compound  space group  method  result  measured
Rb3(SH)2(SeH)  P21/m  r2SCAN+rVV10  mass density 2.81 g/cm3; E_hull (compound itself excluded from the hull) 15 meV per atom; cohesive energy of the solid 2.92 eV per atom  -
K4Li3Tl2Ga3F18  Immm  r2SCAN  mass density 4.87 g/cm3; E_hull (compound itself excluded from the hull) 6 meV per atom; cohesive energy of the solid 4.17 eV per atom  -
GdBeScO4  Pnma  r2SCAN  mass density 5.92 g/cm3; cohesive energy of the solid 6.76 eV per atom  -
Cu3Ti4TaO12  P63/mcm  r2SCAN  mass density 5.53 g/cm3; E_hull (compound itself excluded from the hull) 41 meV per atom; cohesive energy of the solid 6.23 eV per atom  -
Ba3VSe5  P63/mcm  r2SCAN+rVV10  mass density 5.74 g/cm3; E_hull (compound itself excluded from the hull) 14 meV per atom; cohesive energy of the solid 4.67 eV per atom  -
Ti4HfN5  R-3m  r2SCAN  mass density 7.33 g/cm3; E_hull (compound itself excluded from the hull) 60 meV per atom; cohesive energy of the solid 6.78 eV per atom; DOS at E_F 0.36 per eV per atom  -
TcIn22Sc8MgS48  R3  r2SCAN  mass density 4.32 g/cm3; E_hull (compound itself excluded from the hull) 55 meV per atom; cohesive energy of the solid 4.03 eV per atom  -
Sb4TeSe5  P21/c  r2SCAN+rVV10  mass density 5.64 g/cm3; E_hull (compound itself excluded from the hull) 29 meV per atom; cohesive energy of the solid 2.94 eV per atom  -
Cu2SiS3  Cmc21  r2SCAN+rVV10  mass density 4.04 g/cm3; cohesive energy of the solid 4.26 eV per atom  density = 3.81 g/cm³ (high-temperature form)
Zr2SeS3  Imm2  r2SCAN+rVV10  mass density 4.12 g/cm3; E_hull (compound itself excluded from the hull) 11 meV per atom; cohesive energy of the solid 5.71 eV per atom  -
ZnErTlS3  Cmcm  r2SCAN+rVV10  mass density 6.25 g/cm3; E_hull (compound itself excluded from the hull) 47 meV per atom  -
scandium aluminate (ScAlO3)  Pna21  r2SCAN  mass density 3.72 g/cm3; E_hull (compound itself excluded from the hull) 45 meV per atom; cohesive energy of the solid 6.77 eV per atom  ScAlO3 (perovskite, Pnma): density = 4.28 g/cm³
Cu3O2(O2)  C2/c  r2SCAN+U+rVV10  mass density 6.05 g/cm3  -
Cu2Pd6Ta  P-31m  r2SCAN  mass density 12.03 g/cm3; E_hull (compound itself excluded from the hull) 94 meV per atom; cohesive energy of the solid 4.69 eV per atom; DOS at E_F 0.63 per eV per atom  -
Ga2IrCa3Ba3  P-62m  r2SCAN  mass density 4.79 g/cm3; cohesive energy of the solid 3.00 eV per atom; DOS at E_F 0.737 per eV per atom  -
Pt2PdLa2Ba  Cmcm  r2SCAN+rVV10  mass density 9.53 g/cm3; E_hull (compound itself excluded from the hull) 11 meV per atom; cohesive energy of the solid 5.56 eV per atom; DOS at E_F 0.60 per eV per atom  -
VInO2  C2/m  r2SCAN  mass density 6.32 g/cm3; E_hull (compound itself excluded from the hull) 49 meV per atom; cohesive energy of the solid 5.18 eV per atom; DOS at E_F 0.32 per eV per atom  -
Cs2La4Y2Ge5Se7  P1  PBEsol  mass density 5.21 g/cm3; E_hull (compound itself excluded from the hull) 141 meV per atom; DOS at E_F 0.17 per eV per atom  -
Ga5Y4Ba  Cmcm  r2SCAN+rVV10  mass density 5.25 g/cm3; E_hull (compound itself excluded from the hull) 52 meV per atom; cohesive energy of the solid 4.14 eV per atom; DOS at E_F 0.52 per eV per atom  -
Mo3KO6  P-1  r2SCAN  mass density 4.86 g/cm3; cohesive energy of the solid 5.54 eV per atom; DOS at E_F 0.131 per eV per atom  -
BeZnTe2  Pmc21  r2SCAN  mass density 5.36 g/cm3; E_hull (compound itself excluded from the hull) 19 meV per atom; cohesive energy of the solid 2.95 eV per atom  -
B2AsP  P-4m2  r2SCAN+rVV10  mass density 4.20 g/cm3; E_hull (compound itself excluded from the hull) 23 meV per atom; cohesive energy of the solid 5.09 eV per atom  -
MoO3  R-3  r2SCAN+U  mass density 4.42 g/cm3; E_hull (compound itself excluded from the hull) 6 meV per atom  MoO3 (Pnma): density = 4.69 g/cm³ (298 K)
TiW(PO4)3  R3c  r2SCAN+U  mass density 3.71 g/cm3; E_hull (compound itself excluded from the hull) 7 meV per atom  -